Calculated properties

Crystal; Symmetry; System; Theory; Remark; Energy of formation [eV/atom]
TeP2O6F2; P-3, No. 147; two-dimensional (2D) nanosheet, layer count 1; r2SCAN+D3(BJ); -; -2.10
OsKOBr4; C2/m, No. 12; two-dimensional (2D) nanosheet, layer count 1; r2SCAN+rVV10; -; -1.03
TlLi2AsS4; I-42m, No. 121; -; SevenNet-0 (machine-learned potential); doubtful: it relaxed to a cell whose proportions differ from the given one's by over 8%; -0.65
AuAsTe; Pnma, No. 62; -; mBEEF; doubtful: it includes the strain energy of another functional's geometry; -0.10
Ir12SnGe3; P-42m; -; GGA-PBEsol; -; -0.05
wolframite-type gallium niobate; -; -; r2SCAN+D3(BJ)-ATM; -; -2.59
NiPt2Fe3; P4/mmm, No. 123; -; PET-OMat-S (machine-learned potential); -; -0.15
MgCu5; C2/m; -; DFT-LDA; doubtful: it includes the strain energy of another functional's geometry; -0.02